- corundum (Al2O3), substitutional calcium impurity at the aluminum site next to interstitial copper, spin-1/2 center with charge -1 and roughly C3 symmetry: DD-PBE0 on HSE06 geometries (remark: this charge is never the stable one) total spin population on the Al atoms 0.34 electrons, total spin population on the Ca atoms 0.00 electrons, total spin population on the Cu atoms 0.23 electrons, total spin population on the O atoms 0.44 electrons